According to r²SCAN, Zn3P2O8 in P21/c, no. 14 has a net spin moment of 0.00 Bohr magnetons per atom.